{"formula": "bare Si(111)-(2×2) surface with adatoms", "case": "reaction SbCl3(g) → SbCl2* + Cl* (dissociative adsorption; SbCl2 goes to the Si rest atom and Cl to the Si adatom) at an adatom and the nearest rest atom (bare Si and bare Si), cell cross-section 1.54 nm² parallel to the surface", "xc": "r²SCAN+rVV10", "ΔZPE‡ (transition state minus adsorbed state) [eV]": -0.01, "ZPE correction to the apparent activation barrier, measured from the separated reactants [eV]": 0.00, "ZPE contribution to the adsorption energy of the precursor state before reaction [eV]": 0.02}
{"formula": "adsorbate-free Co(0001)", "case": "reaction AlMe* → Al* + Me* (further dissociation; following AlMe3 → AlMe2* + Me* and then AlMe2* → AlMe* + Me*; the grafted Al is bonded to three Co of the surface), cell cross-section 0.84 nm² parallel to the surface", "xc": "r²SCAN+rVV10", "ZPE correction to Ea [eV]": -0.05, "ZPE contribution to the reaction energy ΔE [eV]": -0.04}
{"formula": "YF3(010) slab", "case": "ligand transfer F* + TiCl4 → Cl* + TiFCl3, which hands Cl to a top Y atom (originally bonded to 8 F), simulation cell with a 1.66 nm² cross-section parallel to the surface", "xc": "r²SCAN+rVV10", "remark": "the saddle may be that of another motion", "zero-point energy correction to the activation barrier, relative to the adsorbed state [eV]": -0.01, "zero-point vibrational energy correction to the TS energy, with separated reactants as the zero of energy [eV]": 0.02}
{"formula": "GaAs (110) surface, otherwise clean", "case": "reaction CH3* → CH2* + H* (decomposition of an adsorbed fragment; the group's H moves to a surface Ga atom that is two bonds from its site, and its C atom bonds to a surface As atom that is bonded to its site) at two bonded surface atoms (Ga-CH3 and As-H), cell cross-section 1.35 nm² parallel to the surface", "xc": "r²SCAN+rVV10", "ZPE correction to Ea [eV]": -0.19, "ZPE contribution to the reaction energy ΔE [eV]": -0.07}
{"formula": "amorphous SiO2 with an areal fluorine density of 4.1 atoms/nm²", "case": "etch step (*O)2SiF2 + ClF3(g) → (*O)SiF3 + *OClF2 (ClF3 breaking the Si-O back bond; once the site has reacted with 1 HF), site: Si, initial bonds: F 1.56 Å, F 1.57 Å, O 1.60 Å, O 1.60 Å, bond broken: 1.60 Å, cell area: 1.45 nm²", "xc": "r²SCAN+rVV10", "remark": "one patch of a glass that a learned potential made; one site of one small amorphous model; the surface is metastable, as it has a lower form", "ΔZPE‡ (relative to the adsorbed state) [eV]": 0.00, "change in zero-point energy from the separated reactants to the transition state [eV]": 0.02, "zero-point contribution to the adsorption energy of the reactant [eV]": 0.02, "zero-point term in the energy of reaction, referenced to the separated reactants [eV]": 0.02}
{"formula": "Ge(001)-(2×1):H surface, apart from the reacting sites", "case": "reaction Br* + H* → HBr(g) (recombinative desorption) at neighbouring atoms of two dimers in one row (Ge-Br and Sn-H), cell cross-section 2.56 nm² parallel to the surface", "xc": "r²SCAN+rVV10", "remark": "the saddle may be that of another motion", "ZPE correction to Ea [eV]": -0.02}
{"formula": "β-Si3N4(0001) with 6.0 NH2 and 6.0 NH per nm²", "case": "etch step (*N)2(*NH)Si(OH) + H2O(g) + NH3(g) → (*N)2Si(OH)2···*NH2 + NH3(g) (H2O adding across the Si-N back bond (to *NH), with NH3 as the proton's relay), 1.50 nm² cell", "xc": "r²SCAN+rVV10", "remark": "the saddle covers only a later part of the step", "ΔZPE‡ (relative to the adsorbed state) [eV]": -0.02, "change in zero-point energy from the separated reactants to the transition state [eV]": 0.14}
{"formula": "Si0.5Ge0.5(100) with Si–OH and Ge–H on every dimer, alternating between the two sides of the row", "case": "etch step (*Ge)(*GeH)(*Si)Si(OH) + HF(g) + HF(g) → (*Ge)(*GeH)SiF(OH) + *SiH + HF(g) (HF breaking the Si-Si back bond, with a second HF as the proton's relay), initial coordination shell of Si: O at 1.66 Å, Si at 2.36 Å, two Ge at 2.40 and 2.47 Å, rupture of the 2.36 Å bond, supercell area 1.22 nm²", "xc": "r²SCAN+rVV10", "remark": "one random arrangement of the alloy; the relay never takes the proton", "ΔZPE‡ (relative to the adsorbed state) [eV]": -0.17, "change in zero-point energy from the separated reactants to the transition state [eV]": 0.00}
{"formula": "5-coordinated surface site of ScF3 (100)", "case": "ligand transfer F* + SiHCl(CH3)2 → Cl* + SiHF(CH3)2, which hands Cl to a top Sc atom (originally bonded to 5 F), simulation cell with a 1.62 nm² cross-section parallel to the surface", "xc": "r²SCAN+rVV10", "zero-point energy correction to the activation barrier, relative to the adsorbed state [eV]": 0.00, "zero-point vibrational energy correction to the TS energy, with separated reactants as the zero of energy [eV]": 0.04, "zero-point energy contribution to the adsorption energy prior to reaction [eV]": 0.04, "ZPE(separated products) − ZPE(separated reactants) [eV]": 0.01}
{"formula": "otherwise hydrogen-terminated diamond(110)", "case": "reaction PH3(g) → PH2* + H* (dissociative adsorption) at two bonded surface atoms (bare C and bare C), cell cross-section 1.07 nm² parallel to the surface", "xc": "r²SCAN+rVV10", "ΔZPE‡ (transition state minus adsorbed state) [eV]": -0.08, "ZPE correction to the apparent activation barrier, measured from the separated reactants [eV]": -0.05, "ZPE contribution to the adsorption energy of the precursor state before reaction [eV]": 0.02, "change in the product's energy relative to the separated reactants on including ZPE [eV]": 0.26}
{"formula": "hydroxylated bixbyite In2O3(111) surface with a bridging OH density of 3.4 nm⁻²", "case": "reaction O-H* + In(EtCp) → O-In* + EtCpH (first ligand exchange), cell cross-section 1.78 nm² parallel to the surface", "xc": "r²SCAN+rVV10", "ΔZPE‡ (transition state minus adsorbed state) [eV]": -0.10, "ZPE correction to the apparent activation barrier, measured from the separated reactants [eV]": -0.11, "ZPE contribution to the overall reaction energy, with reactants and products both at infinite separation [eV]": -0.01}
{"formula": "(110) surface of germanium with every outermost atom terminated by a single hydrogen atom", "case": "etch step (*Ge)(*GeH)2GeH + N2O(g) → (*GeH)2GeH-O-*Ge + N2(g) (N2O inserting O into the Ge-Ge back bond), computational cell spanning 1.36 nm² in the surface plane", "xc": "r²SCAN+rVV10", "ΔZPE‡ (relative to the adsorbed state) [eV]": -0.09, "change in zero-point energy from the separated reactants to the transition state [eV]": -0.08, "zero-point contribution to the adsorption energy of the reactant [eV]": 0.01, "zero-point vibrational energy (ZPVE) correction to the reaction energy, with reactants and products at infinite separation [eV]": -0.06}
{"formula": "amorphous form of HfF4", "case": "ligand transfer F* + HBr → Br* + HF, which hands Br to a top Hf atom (originally bonded to 6 F), simulation cell with a 1.39 nm² cross-section parallel to the surface", "xc": "r²SCAN+rVV10", "remark": "one site of one small amorphous model", "zero-point energy correction to the activation barrier, relative to the adsorbed state [eV]": -0.04, "zero-point vibrational energy correction to the TS energy, with separated reactants as the zero of energy [eV]": 0.01, "zero-point energy contribution to the adsorption energy prior to reaction [eV]": 0.06, "ZPE(separated products) − ZPE(separated reactants) [eV]": 0.06}
{"formula": "amorphous Si2N2O with NH2, OH and NH surface densities of 1.7, 3.4 and 3.4 nm⁻², respectively", "case": "etch step (*O)2Si(OH)2 + H2O(g) + H2O(g) → (*O)Si(OH)3 + *OH + H2O(g) (H2O breaking the Si-O back bond, with a second H2O as the proton's relay; once the site has reacted with 1 H2O), surface Si with pre-reaction bonds to O of 1.61, 1.62, 1.64 and 1.65 Å, of which the 1.65 Å one breaks, lateral cell area 1.18 nm²", "xc": "r²SCAN+rVV10", "remark": "one patch of a glass that a learned potential made; one site of one small amorphous model; the reference surface relaxed to a lower form; the surface is metastable, as it has a lower form", "ΔZPE‡ (relative to the adsorbed state) [eV]": -0.02, "change in zero-point energy from the separated reactants to the transition state [eV]": 0.19, "change in zero-point energy on co-adsorption of the two molecules before they react [eV]": 0.21}
{"formula": "amorphous InGaZnO4 surface bearing 6.9 OH groups per nm²", "case": "reaction O-Zr(C5H5)(NMe2)2* + H2O → O-Zr(C5H5)(NMe2)(OH)* + HNMe2 (co-reactant's ligand exchange; following O-H* + ZrCp(NMe2)3 → O-Zr(C5H5)(NMe2)2* + HNMe2; the grafted Zr is bonded to two O of the surface), cell cross-section 1.16 nm² parallel to the surface", "xc": "r²SCAN+rVV10", "remark": "one patch of a glass that a learned potential made; the saddle may be that of another motion", "ΔZPE‡ (transition state minus adsorbed state) [eV]": -0.05, "ZPE correction to the apparent activation barrier, measured from the separated reactants [eV]": 0.07}
{"formula": "clean (110) AlAs", "case": "reaction GeH4(g) → GeH3* + H* (dissociative adsorption; GeH3 goes to the Al atom and H to the As atom) at two bonded surface atoms (bare Al and bare As), calculated in a cell of 1.36 square nanometers", "xc": "r²SCAN+rVV10", "zero-point correction to the barrier height measured from the adsorbed reactants [eV]": -0.08, "ZPE(TS) − ZPE(separated reactants) [eV]": -0.05, "zero-point vibrational energy (ZPVE) correction to the adsorption energy prior to reaction [eV]": 0.03, "ZPE correction to ΔEr, separated reactants → product [eV]": 0.00}